First-principles data

## trigonal Y6Sc3C2N6 in #162, pair: Sc Y
a learned potential, in random cells that it relaxed and DFT didn't results
MLIP ordering energy (MLIP-relaxed cells, no DFT relaxation): -18 meV per atom

## orthorhombic aluminum nitride (Al5N6) in #44
DFT (r2SCAN) results
modulus of elasticity in shear: 44 GPa
modulus of elasticity in tension: 115 GPa

## monoclinic AgSbSe in #14, (001) face
DFT (r2SCAN) results
surface energy γ: 0.14 J/m2

## CsRb3CaCr3Br6Cl6 in P4mm
r2SCAN+rVV10 results
cell volume per atom: 28.1 Å³/atom

## monoclinic chromium ruthenium sulfide (Cr2RuS5) in #14
r2SCAN+rVV10 results
computed band-gap energy: 0.42 eV

## trigonal SrGeIrO6 in #149
r2SCAN, by a search for non-collinear orders results
net magnetic moment (non-collinear calculation): 0.00 μB per formula unit

## monoclinic nickel scandium niobium oxide (Ni2ScNbO6) in #4
r2SCAN+U results
ΔHf: -2.54 eV/atom

## tetragonal SiTe2 in #122
DFT (r2SCAN) results
ρ: 4.53 g/cm³
cohesion energy: 3.17 eV/atom
measured: SiTe2 (phase not stated): density = 4.39 g/cm³

## monoclinic NaCaY2Mn2Zr2O12 in #9, (11-1) face
DFT (r2SCAN) results
remark: may be polar
surface energy γ: 1.22 J/m2

## triclinic lanthanum iron tin oxide (LaFeSnO5) in #2
r2SCAN+U+rVV10 results
net magnetization: 0.00 μ_B/atom

## orthorhombic La-Co-Cu-Ag compound La2Co4Cu5Ag in #47
DFT (r2SCAN) results
ΔHf: -0.02 eV/atom

## triclinic Ca2Mg3CdNiS7 in #1
DFT (r2SCAN) results
net magnetization: 0.00 μ_B/atom

## Fe11V8O30 in P-1
r2SCAN+U results
ρ: 4.94 g/cm³

## orthorhombic ytterbium scandium sulfide (YbSc2S4) in #62
hybrid DFT (HSE06) results
net magnetization: 0.00 μ_B/atom

## trigonal Nb13B2N5 in #143, (0001) face
DFT (r2SCAN) results
surface energy γ: 2.63 J/m2

## SrLa3Y3HfO12 in P1
derived from the RPA on formation and cohesion (on r2SCAN's orbitals) results
RPA-calculated energy of formation per atom of oxygen: -6.19 eV

## Na3Mg3Hf7TaN14 in R3
DFT-PBEsol results
ΔHf: -1.41 eV/atom

## Ti3O in P63/mmc
DFT (r2SCAN) results
ρ: 4.93 g/cm³
energy above the convex hull of competing phases: 108 meV per atom
cohesion energy: 5.65 eV/atom
DOS at the Fermi level: 0.62 per eV per atom

## rhombohedral iron molybdenum oxide (FeMo3O6) in #146
r2SCAN+U results
modulus of elasticity in shear: 68 GPa
modulus of elasticity in tension: 184 GPa

## CuSnO3 in P-1
r2SCAN+U results
cell volume per atom: 11.6 Å³/atom

## orthorhombic titanium vanadium oxide (TiV2O4) in #62
r2SCAN+U results
energy gain ΔE of the lowest spin order identified, collinear or noncollinear, vs. the candidate's own order: 0.0 meV per magnetic atom
non-collinear energy gain ΔE at fixed cell and atomic positions: 1.9 meV per magnetic atom
energy lowering from the most stable collinear to a non-collinear spin structure: 0.0 meV per magnetic atom
energy gain of noncoplanar order over the lowest coplanar or collinear state: 0.0 meV per magnetic atom
EFM − E_min (minimum over collinear and non-collinear orders): 64 meV per magnetic atom
magnetisation μ₀M with spins free to rotate: 0.00 T

## trigonal Mn-Pd-Pt compound MnPd5Pt3 in #157
DFT (r2SCAN) results
ΔHf: -0.21 eV/atom

## orthorhombic aluminum tin silicide (Al2SnSi2) in #25
DFT (r2SCAN) results
cell volume per atom: 20.7 Å³/atom

## orthorhombic titanium vanadium carbide (Ti3VC4) in #65
PBEsol+DMFT at 600 K with a fixed double counting, paramagnetic results
DMFT gap in the paramagnetic phase: 0.0 eV
mass enhancement m*/m from DFT+DMFT: 1.12
Sommerfeld parameter γ per f.u. in dynamical mean-field theory (DMFT): 6.4 mJ/(mol K²)
largest instantaneous local magnetic moment along one axis from DMFT: 1.71 μB
largest screened local moment along one axis from paramagnetic DMFT: 0.14 μB